Simulation summary

According to PBEsol+D3+SOC, SbSe3 [P4/mmm] (+5.4% shear strain between [001] and [100]) has a near-Fermi-level density of states (DOS, window half-width ≈ 0.2 eV) of 0.562 states/eV per atom.